Computed values

r²SCAN run on HfO6Sr2Zr (space group I4/m) (remark: doubtful: the cell and its end members may not have kept one structure) finished: E_mix (ref. SrZrO3 and SrHfO3, both I4/mcm) = 0.031 meV per atom